Simulation summary

An ordered monolayer of the carboxylic acid C13H23F3O2 (R-COOH → RCOO* + ½ H2, R = 12,12,12-trifluorododecyl) on pristine Rh(111) was studied in rev-vdW-DF2 (remark: this kind of calculation missed its lab check), where its optimal packing density among 3.22, 4.02 and 4.6 (lowest energy per molecule) equals 4.02 molecules/nm².